Calculations on an O atom (bonded to 1 In, 1 Ga and 1 Zn; 2.76 Å from the defect) at interstitial H (charge +1; as a hydroxyl; nearest metals Zn at 2.4 Å, Ga at 2.4 Å, Zn at 2.6 Å, In at 2.7 Å and Ga at 3.3 Å) in non-crystalline In–Ga–Zn oxide with [In]:[Ga]:[Zn] = 1:1:4 with HSE06 on r2SCAN geometries (remark: such values missed their lab check; a learned potential made the glass; includes a lasting rearrangement of the glass) yield a quadrupole coupling C_Q of ¹⁷O of 5.69 MHz.

Calculations on an In atom (with a share of the trapped electrons; neighbours O at 2.10, 2.13, 2.30 and 2.34 Å; nearest metal In at 3.08 Å; 1.76 Å from the defect) at an O vacancy (charge 0; the missing O was bonded to 4 In; nearest metals In at 1.8 Å, In at 2.0 Å, In at 2.4 Å, In at 2.7 Å and In at 3.6 Å) in non-crystalline In–Ga–Zn oxide with [In]:[Ga]:[Zn] = 4:1:1 with HSE06 on r2SCAN geometries (remark: such values missed their lab check, which had only other elements; a learned potential made the glass; it may ionize in a larger cell; the sign means little, as η is near 1) yield a quadrupole coupling C_Q of ¹¹⁵In of 165 MHz and a field-gradient asymmetry η of 0.66.